Computed values

According to r²SCAN+rVV10, a surface N atom (bonded to 3 Ga, and to B of the adsorbate; level with the adsorbate-free surface's top heavy atom) beside reacted BCl3 (split into BCl2 (on N) and Cl (on Ga)) on bare GaN(10-10) (coverage 1.01 per nm²) (remark: other products may be lower) has a minimum bond distance r_min(N–Ga) of 1.94 Å, a maximum bond distance r_max(N–Ga) of 2.03 Å and a r(N_surf–B_ads) of 1.40 Å.